Task: estimate the r²SCAN result for an H atom (of a hydroxyl; nearest O at 0.967 and 2.50 Å; its O has Zn at 2.05 Å (which has 4 O), In at 2.12 Å (5 O)) at interstitial H (charge +1; as a hydroxyl; nearest metals In at 2.5 Å, Zn at 2.6 Å, Zn at 2.8 Å, Ga at 2.9 Å and Zn at 3.2 Å) in low-density a-InGaZnO₄ model with ρ = 5.53 g·cm⁻³ (remark: such values missed their lab check, which had only other elements; a learned potential made the glass).
Answer: quadrupolar coupling C_Q(²H) 0.303 MHz and η (EFG) 0.04